Computed values

| compound | symmetry | system | theory | remark | substitution energy [eV] |
|---|---|---|---|---|---|
| InGa$_2$AlSb$_4$ | #121 | aluminum-site boron, on 1 of 5 sublattice sites | r²SCAN | - | 1.83 |
| Ti$_2$RuNiGe$_2$ | #31 | germanium-site indium (next to 1 Ni, 3 Ru and 5 Ti), on 1 of 8 sublattice sites | vdW-DF2 | doubtful: it includes the strain energy of another functional's geometry | 1.80 |
| Ti$_4$MoC$_4$N | #166 | molybdenum-site bismuth, on 1 of 4 sublattice sites | SG4 | doubtful: it includes the strain energy of another functional's geometry | 7.71 |
| Zr$_5$Ge$_3$ | #193 | germanium-site tin, on 1 of 12 sublattice sites | HSE06 | - | 0.89 |
| Mg$_2$Cd$_3$HgS$_6$ | #8 | sulfur-site arsenic (next to 3 Cd and 1 Mg), on 1 of 18 sublattice sites | SevenNet-l3i5 (machine-learned potential) | - | 1.93 |
| RuIrO$_4$ | #65 | oxygen-site nitrogen (next to 2 Ir and 1 Ru), on 1 of 16 sublattice sites | PBEsol | - | 1.98 |
| Ga$_4$Al$_2$AsSb$_5$ | #156 | antimony-site bismuth (site 3 of 5), on 1 of 20 sublattice sites | r²SCAN | - | 0.59 |
| Te$_4$O$_9$ | #148 | tellurium-site iodine (6-fold site), on 1 of 8 sublattice sites | r²SCAN | doubtful: it includes the strain energy of another functional's geometry | 3.84 |
| Sr4Ga3Ge | Pmm2 | La substituting for Sr (next to 5 Ga and 2 Ge), 1 in 16 | vdW-DF2 | - | -0.12 |
| Y4CSeS2 | P2/m | B substituting for S (site 2 of 2), 1 in 8 | HSE06 | - | 5.03 |
| half-Heusler VRuSb | #216 | ruthenium-site osmium, on 1 of 8 sublattice sites | PET-OMat-S (machine-learned potential) | - | 0.39 |
| AlB2-type molybdenum diboride | - | molybdenum-site antimony, on 1 of 18 sublattice sites | r2SCAN+D3(BJ)+SOC | - | 6.32 |
| tungsten trioxide (WO$_3$) | #129 | tungsten-site platinum, on 1 of 8 sublattice sites | PBEsol | doubtful: the cell isn't fully relaxed | 9.13 |
| D03 Cu$_3$Al | - | aluminum-site silicon, on 1 of 8 sublattice sites | r²SCAN | doubtful | 0.65 |
| Cu2ZnGeTe4 | I-42m | Ca substituting for Cu, 1 in 10 | LDA | doubtful: it includes the strain energy of another functional's geometry | -1.99 |
| Li2GeZrSe4 | P2/m | antimony at the selenium position (Sb_Se) (next to 1 Ge, 3 Li and 2 Zr), 1/16 substitution | SevenNet-l3i5 (machine-learned potential) | - | 1.83 |